Computed values

1. Ti impurity at the fcc Cu Σ9[11̄0](111)/(1̄1̄5) asymmetric tilt grain boundary, solute coverage of one atom per 1.00 nm²: DFT (PBEsol) (remark: the same calculation in r2SCAN missed its lab check) min E_seg vs. substitutional solute in bulk Cu (E_seg < 0: segregation favored) -0.33 eV